## Sc3Ag3InSe8 (R-3m), neutral Sc interstitial, 30-atom cell
LDA results
DOS within ~0.4 eV of EF: 0.152 states/eV per atom

## L12 Cu₃Pt, Er_Pt, sublattice concentration 1/8
HSE06 results
DOS within ~0.4 eV of EF: 0.247 states/eV per atom
spin polarisation in the vicinity of the Fermi level: -0.18 %
net spin magnetic moment per cell: 3.288 Bohr magnetons
maximum site-projected spin moment: 3.022 Bohr magnetons

## Zr6Al2GaN3 (C2/m)
HSEsol results
DOS within ~0.4 eV of EF: 0.294 states/eV per atom
ΔH_mix relative to Zr₂GaN (R3̄m) and Zr₂AlN (R3̄m): 3.256 meV atom⁻¹

## AuBaIn₃ (I4mm), neutral Auᵢ, calculated in a cell of 25 atoms
PBEsol results
DOS within ~0.4 eV of EF: 0.389 states/eV per atom

## h-N₃W₂, B_N (3-fold site), sublattice concentration 1/24
r2SCAN results
DOS within ~0.4 eV of EF: 0.206 states/eV per atom

## CoGa₄Ir₂ (R3̄m), neutral Ir_Ga (11-fold site), calculated in a cell of 28 atoms
r2SCAN results
DOS within ~0.4 eV of EF: 0.531 states/eV per atom

## Ta2CN (P-6m2), Ti substituting for Ta (site 1 of 4), 4.17% Ti
OFR2 results
DOS within ~0.4 eV of EF: 0.544 states/eV per atom

## Y2Rh3Cu (R-3m), Ni substituting for Cu, 1 in 4
PBEsol results
DOS within ~0.4 eV of EF: 0.747 states/eV per atom

## MgNiSi (P4/nmm), neutral Ni_Mg, calculated in a cell of 48 atoms
r2SCAN results
DOS within ~0.4 eV of EF: 0.523 states/eV per atom

## Mn₅Si₃ (P6₃/mcm), Fe_Mn (15-fold site), sublattice concentration 1/20
SOGGA results
DOS within ~0.4 eV of EF: 1.173 states/eV per atom

## Y10In3Te3 (P-62m), neutral In-on-Te antisite, 32-atom cell
AM05 results
DOS within ~0.4 eV of EF: 0.885 states/eV per atom

## UPt5 (F-43m)
HISS results
DOS within ~0.4 eV of EF: 0.863 states/eV per atom
spin polarisation in the vicinity of the Fermi level: 51.87 %
maximum site-projected spin moment: 2.218 Bohr magnetons

## CaSiZn (P6₃/mmc), neutral V_Zn, calculated in a cell of 24 atoms
HSEsol results
DOS within ~0.4 eV of EF: 0.169 states/eV per atom

## HfNbSn2S8, neutral Hf-on-Sn antisite (site 1 of 2) in a sheet, 36-atom cell
HSE06 results
DOS within ~0.4 eV of EF: 0.216 states/eV per atom

## NbPt₃ (P2₁/m), Mn_Pt (site 1 of 4), 8.33% Mn doping
HSE06 results
DOS within ~0.4 eV of EF: 0.334 states/eV per atom
spin polarisation in the vicinity of the Fermi level: -13.28 %
net spin magnetic moment per cell: 3.229 Bohr magnetons
maximum site-projected spin moment: 4.186 Bohr magnetons

## Pt₆RhRu (P4/mmm)
r2SCAN+SOC results
DOS within ~0.4 eV of EF: 1.351 states/eV per atom

## CrMoPt₁₄ (P4/mmm), neutral Bᵢ, calculated in a cell of 32 atoms
r2SCAN results
DOS within ~0.4 eV of EF: 0.974 states/eV per atom
spin polarisation in the vicinity of the Fermi level: 15.33 %
net spin magnetic moment per cell: 5.857 Bohr magnetons
maximum site-projected spin moment: 3.112 Bohr magnetons

## Ni₄ScTi₇ (Cm), closely spaced dopants
HISS results
DOS within ~0.4 eV of EF: 0.490 states/eV per atom

## Al₃Co₄Fe (P4/mmm), neutral V_Fe, calculated in a cell of 32 atoms
r2SCAN results
DOS within ~0.4 eV of EF: 0.460 states/eV per atom
spin polarisation in the vicinity of the Fermi level: -30.07 %
net spin magnetic moment per cell: 15.72 Bohr magnetons
maximum site-projected spin moment: 3.030 Bohr magnetons

## Ba2ZrTaO6 (Fm-3m)
HSE06 results
DOS within ~0.4 eV of EF: 0.177 states/eV per atom
G_VRH: 94.02 GPa
polycrystalline Young's modulus (Hill): 240.0 GPa
maximum phonon frequency at Γ (simulation cell): 765.8 cm^-1
ΔH_mix relative to BaTaO₃ (Pm3̄m) and BaZrO₃ (Pm3̄m): 1.431 meV atom⁻¹
Hill-averaged Poisson ratio: 0.276

## AsIn₂La₅ (I4/mcm)
LDA results
DOS within ~0.4 eV of EF: 0.981 states/eV per atom

## AlV₃Zr₂ (R3̄m)
mBEEF results
DOS within ~0.4 eV of EF: 1.507 states/eV per atom

## MnFe5Co6 (C2/m), Cu substituting for Co (next to 6 Fe and 2 Mn), 1 in 12
PBEsol results
DOS within ~0.4 eV of EF: 0.731 states/eV per atom
spin polarisation in the vicinity of the Fermi level: -46.07 %
net spin magnetic moment per cell: 52.08 Bohr magnetons
maximum site-projected spin moment: 3.004 Bohr magnetons

## D03 Fe₃Ga
BEEF-vdW results
DOS within ~0.4 eV of EF: 0.952 states/eV per atom
spin polarisation in the vicinity of the Fermi level: -46.02 %
maximum site-projected spin moment: 2.423 Bohr magnetons
experiment: ordered moment = 2.18 μB (for Fe, 298 K, site D)